First-principles data

Ag$_5$Pb$_2$O$_6$ (space group P$\bar{3}$1m), neutral vacancy on the silver sublattice (6-fold site), 26-atom host supercell, chemical potentials taken from the elemental phases
functional: SevenNet-0 (machine-learned potential)
E$_{form}$: 0.49 eV

L21 NbNi$_2$Al, substitutional manganese on the niobium site, 1 out of 8
functional: DFT-PBEsol
density of states within about 0.4 eV of the Fermi energy: 0.720 states/eV per atom
spin polarization around the Fermi energy: 0.73 %
total spin moment per cell: 3.055 μ_B
largest on-site spin moment: 3.389 μ_B

GaAl$_5$P$_2$As$_4$ (space group Cm)
functional: PBEsol+D3(BJ)
direction-averaged hole mass m$_h$ (harmonic mean): 0.231 m0

Mn3Pt (space group P63/mmc), (0001) surface, 7.9 Å film
functional: DFT (LDA)
remark: doubtful
mean nearest-neighbor separation: 2.323 Å
film thickness t from the outermost nuclear positions: 5.957 Å
shortest interatomic contact: 2.247 Å